A neutral Si-on-Zn antisite in Sc2ZnSiO6 (P21/c) (40-atom cell, from the pure elements) was studied in optB88-vdW (remark: doubtful: it includes the strain energy of another functional's geometry), where its defect formation energy equals 3.83 eV.
A freestanding sheet of AgBiPCl (#160) (2-layer stack) was studied in PBEsol+D3 (remark: doubtful), where its work function equals 3.50 eV.